DFT results

Calculations on Hg$_{3}$TeS$_{2}$ [Imm2] (temperature: 300, doping: 20) with DFT (r2SCAN) yield a two-signed Seebeck coefficient S (T = 300 K) of 0 μV K⁻¹.